Simulation summary

formula & symmetry & case & method & remark & result \\
\hline
oxygen vacancy in low-density amorphous InGaZnO$_4$ (4.75 g/cm³) & - & sample #3 (168 atoms), Fermi level at the CBM, relative to ½O$_2$ & HISS & a learned potential made the glass; not checked against measurements & formation plus migration energy for long-range diffusion, from the lowest-energy site, charge state +2 5.24 eV \\
hydroxylated wurtzite ZnO(0001), with 5.6 bridging OH per nm², after replacing 5.5 OH per nm² by Cl & - & 1.08 nm² cell & r²SCAN+rVV10 & from a provisional projection; the polar slab has an unscreened field & mean ICOHP per Cl-Zn bond, added Cl with 2 Zn neighbors -1.52 eV; mean chlorine–zinc bond order (ICOBI) for added chlorine bound to 2 Zn 0.24 \\
Ni-substituted Cu(100) (one host atom replaced in the top layer) & - & - & r²SCAN+rVV10 on rescaled rev-vdW-DF2 geometries & the same calculation in rev-vdW-DF2 missed its lab check on pure metals; run without spin, though it may be magnetic & energy of substituting an atom from ferromagnetic solid nickel for copper, with the removed atom going to solid copper 0.43 eV; segregation energy ΔE$_{seg}$ referenced to a like site 5.4 Å beneath the surface (negative values favour this site) 0.39 eV \\
gaseous Ru(OMe)⁺ & - & quintet, cation of: methoxoruthenium & ωB97X-D3(BJ) & - & Ru–O distance 1.800 Å \\
a-SiO$_2$ & - & reaction Si-O + H2O → Si-OH + H-O of one molecule with one Si-O bond, initial state with the molecule next to one representative site: d(Si–O) = 1.62 Å, ∠Si–O–Si = 128°, attacked Si neighbors 4 O, leaving O neighbors 2 Si & r²SCAN+rVV10 & a learned potential made the glass & Bader effective charge of the Si being attacked 3.27 e; Bader charge of the leaving oxygen -1.63 e; Bader charge of the oxygen from the molecule -1.25 e; Bader effective charge of the H atom that undergoes transfer 0.62 e \\
gas-phase reaction [VH4]2 → 2 VH4 & - & - & a collision-limit estimate on r²SCAN-D4//PBE0-D3(BJ) & not checked against measurements; a species has a lower, rearranged form & maximum possible log10 k∞ at 200 °C, k∞ in s⁻¹ -11.9; maximum possible log10 k∞ at 300 °C, k∞ in s⁻¹ -6.8; maximum possible log10 k∞ at 400 °C, k∞ in s⁻¹ -3.2 \\
amorphous In-Ga-Zn-O (In:Ga:Zn = 1:1:2) & - & In atom (bonded to 5 O; 3.18 Å from the defect) at an O vacancy holding one H (charge +1; as H on metal; the missing O was bonded to 2 Ga and 1 Zn; nearest metals Ga at 1.7 Å, Ga at 1.9 Å, Zn at 2.0 Å, In at 3.2 Å and Zn at 3.4 Å) & LAK on r²SCAN geometries & such values missed their lab check, which had only other elements; a learned potential made the glass & ¹¹⁵In quadrupolar coupling constant C_Q -315 MHz \\
TaSi2 & P6222 & Na on Si's site, rich limits set by the pure elements or spontaneous vacancies, ignoring other compounds & optB86b-vdW on r²SCAN geometries & not checked against measurements & heat of solution of bulk sodium at the Ta-rich limit 2.28 eV; heat of solution of bulk sodium at the Si-rich limit 2.96 eV \\
pair of neutral Ta atoms in vacuum & - & lowest-energy electronic solution found, classical scattering integral over the repulsive part of the pair potential, energy as E$_{CM}$ & scalar-relativistic ωB97M-V & not checked against measurements & elastic momentum-transfer cross section Q$_m$ at 100 eV 4.93 Å²; elastic momentum-transfer cross section Q$_m$ at 300 eV 3.39 Å²; elastic momentum-transfer cross section Q$_m$ at 1000 eV 2.08 Å²; elastic momentum-transfer cross section Q$_m$ at 3000 eV 1.25 Å² \\
gaseous ZnF & - & name: zinc monofluoride & ωB97M-V//ωB97X-D3(BJ) & - & Zn 4s AO contribution to the ionized MO (vertical ionization) 74 %; F 2p AO contribution to the ionized MO (vertical ionization) 13 %; ionized-orbital character not attributable to occupied free-atom shells (vertical ionization) 12 %; hole-orbital RMS radius (vertical ionisation) 1.6 Å \\
interstitial In impurity in a-Si:H with hydrogen concentration of 10 at.% & - & ε$_F$ = E$_g$/2, referenced to the VBM & PBEsol on r²SCAN geometries & not checked against measurements; a learned potential made the glass; the cell was lower at charge 0, which isn't counted; this method may prefer other sites & q of the most stable charge state 1 e \\
diamond-cubic Ge & #227 & defect pair of a substitutional silicon dopant and a substitutional nitrogen dopant, at the measured lattice, charge -1, atom: Si with 1 N at 1.77 Å and 3 Ge at 2.40 to 2.50 Å, part of the defect & HSE06 ΔSCF on r²SCAN geometries & such values missed their lab check; one k-point can split like atoms by about 0.3 eV; the frozen core may make Si's shifts 10 to 20% too large & Si 2p BE shift referenced to the silicon-on-germanium defect with charge 0 0.49 eV \\
gaseous Al(OMe) & - & name: methoxoaluminium & binary-encounter-Bethe (BEB) theory on Hartree-Fock orbitals with an ωB97M-V threshold & not checked against measurements & total electron-impact ionization cross section at 70 eV 7.54 Å²; total electron-impact ionization cross section at 100 eV 7.20 Å²; total electron-impact ionization cross section at 200 eV 5.61 Å²; total electron-impact ionization cross section at 500 eV 3.26 Å²; total electron-impact ionization cross section at 1000 eV 1.97 Å² \\
clean (010) face of orthorhombic NiSi (Pnma, shortest axis b) & - & surface Ni atom (bonded to 4 Si, and to Cl of the adsorbate; 0.1 Å above the adsorbate-free surface's top heavy atom) beside reacted PCl3 (split into Cl2P (on Ni and Si) and Cl (on Si)), at a coverage of 0.89/nm² & PBEsol ΔSCF on r²SCAN+rVV10 geometries & its lab check passed, but had no case like this; the thin slab distorts; the surface is metastable, as it has a lower form; its calibration, in a metal, may not carry over; other products may be lower & binding energy of the Ni 2p3/2 photoemission line (zero at the Fermi level, calibrated using one measured line) 852.80 eV \\
solid phase of Ho(C$_5$H$_5$)$_3$ & - & molecules joined by long bonds, space group P21/c, 8 formula units per primitive cell & rev-vdW-DF2 & - & density 2.133 g/cm^3; unique-axis lattice constant 14.051 Å \\
diamond (C) & - & substitutional bismuth dopant & DD-RSH-CAM & not converged with the cell's size; this method missed its lab check on levels & zero-phonon line for hole capture in charge state 0 4.74 eV; relaxation energy for hole capture in charge state 0 0.31 eV; ⟨ħω⟩ (h⁺ capture, initial q = 0) 132 meV; lower bound to the Huang-Rhys S factor for hole capture at a centre in charge state 0 2.4; crossing-point barrier for nonradiative multiphonon hole capture by the center in charge state 0 15.63 eV; PL band maximum ħω_max for radiative capture of a VBM hole in charge state 0 4.43 eV \\
reaction H$_2$* + O* → OH* + H* on Ru(10-15) & - & - & r²SCAN+rVV10//rev-vdW-DF2 & the same calculation in rev-vdW-DF2 missed its lab check & E$_a$ relative to separately adsorbed reactants 0.95 eV \\
amorphous In$_2$O$_3$ & - & O atom (bonded to 3 In; 3.01 Å from the defect) at an O vacancy (charge 0; the missing O was bonded to 4 In; nearest metals In at 1.6 Å, In at 2.1 Å, In at 2.1 Å and In at 2.7 Å) & r²SCAN & such values missed their lab check; a learned potential made the glass; it may ionize in a larger cell & ¹⁷O C_Q 3.83 MHz; asymmetry parameter of the nuclear quadrupole interaction 0.58 \\
Si$_2$N$_2$O & #36 & substitutional iron impurity at the silicon site, charge -2, spin 2, about C1 symmetry, nucleus: Si with 3 N at 1.64 to 1.75 Å and 1 O at 1.65 Å, 2.97 Å from the atom with the most spin & DD-PBE0 on HSE06 geometries & - & Voronoi spin population of the atom 0.011 electrons \\
H$_2$O$_2$ adsorbate on a bare β-Ga$_2$O$_3$(010) slab & - & coverage 0.73 per nm², reacted: split into O2 (on Ga) and 2 × H (on O), 2 O-H bonds opened & RPBE-D3//r²SCAN+rVV10 & the surface is metastable, as it has a lower form; other products may be lower & energy of reactive adsorption from the gas phase, negative for exothermic adsorption -2.80 eV \\
removal of one neutral fluorine atom from gaseous BFBr$_2$⁻ to leave BBr$_2$⁻ & - & - & ωB97M-V//ωB97X-D3(BJ) & not checked against measurements & dissociation energy at 0 K 5.82 eV \\
bare Ru(0001) vs. methylated a-SiO$_2$ as a SiOCH model (2.8 nm⁻² Si-CH$_3$, 1.4 nm⁻² OH) & - & initial uptake of (2,4-dimethylpentadienyl)(ethylcyclopentadienyl)ruthenium after the inhibitor aniline (100 Pa; a full layer wherever it stays), P$_{prec}$ = 10 Pa & transition-state theory on r²SCAN+rVV10 (no better than guessing on published processes) & this method missed its lab check on sticking probabilities; first steps on ideal surfaces, not a film's selectivity; one patch of a glass that a learned potential made; the slab may have a lower form; this approach missed its lab check on selectivity; uptake on Ru(0001) may be too high; uptake on SiOCH is rough & log10 of the uptake selectivity for Ru(0001) over SiOCH (ratio of rates) at 250 °C 11.0; log10 of the uptake selectivity for Ru(0001) over SiOCH (ratio of rates) at 350 °C 9.5 \\
H_i close to the Si(001)–HfO$_2$ boundary & - & 3.7 Å into the Si from interface 1, the upper (001) face of Si against HfO2, bonded to 2 Si at charge +1, bonded to 1 Si at charge -1, Fermi level at the VBM of Si, against H2 molecules & HISS & one site in one model; not checked against measurements & formation energy of the +1 charge state 0.55 eV; formation energy of the 0 charge state 1.63 eV \\
amorphous In-Zn oxide (In:Zn = 1:3) & - & O atom (neighbours Zn at 1.94 Å (which has 4 O), Zn at 1.98 Å (4 O), Zn at 1.99 Å (5 O), Zn at 2.15 Å (4 O); 3.55 Å from the defect) at an O vacancy (charge 0; the missing O was bonded to 4 Zn; nearest metals Zn at 1.5 Å, Zn at 1.9 Å, Zn at 2.2 Å, Zn at 2.3 Å and Zn at 3.3 Å) & r²SCAN with half a core hole & such values missed their lab check; a learned potential made the glass; includes a lasting rearrangement of the glass & E$_{onset}$(with defect) − E$_{onset}$(without defect) for the same atom's O K-edge absorption -0.16 eV; O K-edge NEXAFS centroid shift referenced to the same atom without the defect 0.01 eV \\
Cl⁻ + ZnI⁺ ion-pair channel of gas-phase ZnClI under electron impact & - & - & B2GP-PLYP-D3(BJ)//ωB97X-D3(BJ) & not checked against measurements & thermochemical onset at 0 K 9.01 eV \\
pristine molybdenum (110) substrate & - & C atom (in C2H6In; bonded to 3 H and In, and to Mo of the surface) of the adsorbed product of the step InMe3 → InMe2* + Me*, at a coverage of 0.89/nm² & r²SCAN+rVV10 & the product may have lower forms & minimum C–H bond length 1.09 Å; length of the longest carbon–hydrogen bond 1.14 Å; bond distance R(C–In) 2.58 Å; r(C_ads–Mo_surf) 2.23 Å; vertical position with respect to the top non-H surface atom prior to adsorption 2.5 Å \\
amorphous In-Ga-Zn-O (In:Ga:Zn = 4:2:3) & - & In atom (bonded to 5 O; to 6 O without the defect; 2.51 Å from the defect) at an O vacancy holding one H (charge +1; as H on metal; the missing O was bonded to 1 In, 1 Ga and 2 Zn; nearest metals Zn at 1.8 Å, Zn at 2.1 Å, In at 2.5 Å, Ga at 2.9 Å and Zn at 3.4 Å) & LAK on r²SCAN geometries & such values missed their lab check, which had only other elements; a learned potential made the glass; the sign means little, as η is near 1 & ¹¹⁵In quadrupolar coupling constant C_Q -165 MHz \\
BeTe & #216 & shear displacement of 1/2[1-10] across the (110) slip plane & PBEsol on r²SCAN geometries & not checked against measurements; the true top may lie between two points & unstable stacking-fault energy, also relaxed sideways 1017 mJ/m² \\
Hf(OiPr)4 adsorbed on bare TiN(100) & - & coverage 0.56 × 10¹⁴ cm⁻², molecular state & rev-vdW-DF2 & - & shortest interfacial Hf-N bond, adsorbate Hf to substrate N 1.99 Å \\
amorphous In-Ga-Zn-O (In:Ga:Zn = 5:1:6) & - & 12 O atoms (those within 4 Å of the defect) at an O vacancy (charge 0; the missing O was bonded to 1 In and 3 Zn; nearest metals In at 1.5 Å, Zn at 1.5 Å, Zn at 2.4 Å, Zn at 2.9 Å and In at 3.5 Å) & r²SCAN & not checked against measurements; a learned potential made the glass; it may ionize in a larger cell & mean O 1s ΔBE (initial state, same atoms, defective minus defect-free) 0.09 eV \\
fluorinated α-Al2O3(1-102), with 8.2 terminal F and 8.2 bridging F per nm² & - & recoil ejection of F from the surface, kick along the outward normal to the F atom, which has 1 F-Al bond to the surface and lies 0.01 Å below the highest atom, 1.22 nm² cell at 0 K & r²SCAN & on a coarse k-mesh that may miss the band edges & theoretical VBM–CBM gap of the slab before the recoil kick 6.21 eV \\
SiO$_2$-covered Si(001) strained by 1.5% in biaxial compression & - & O atom (bonded to 2 Si at 1.61 to 1.70 Å with an angle of 117°; 3.3 Å from the defect's centre; 0.5 Å into the Si from the interface) at a Si dangling bond (backed by three Si, a model of the Pb1 centre) (charge +1; 1.4 Å into the Si from the interface) in a stack & HSE06 & one small model of the interface & ground-state intrinsic atomic orbital charge q$_{IAO}$ of O -0.88 e \\